Simulation summary

- ZrTi2Ni (space group Cmcm), spin-orbit: if heavy: anisotropic Eliashberg theory in r2SCAN anisotropic Migdal–Eliashberg critical temperature Tc (r²SCAN, SOC-corrected where applicable) 6.6 K
- Zr2Ni2Pd (space group Immm), spin-orbit: if heavy: anisotropic Eliashberg theory in r2SCAN anisotropic Migdal–Eliashberg critical temperature Tc (r²SCAN, SOC-corrected where applicable) 3.6 K